DFT results

According to PBE+D4, aluminium (Al) (+1.5% biaxial strain parallel to (001), zero out-of-plane strain) (remark: doubtful: the k-mesh, or the interpolation on it, may be too coarse) has a total energy per atom referenced to zero strain of 5.100 meV per atom and a direction-averaged in-plane stress σ_ip (positive for tension) of 3.130 GPa.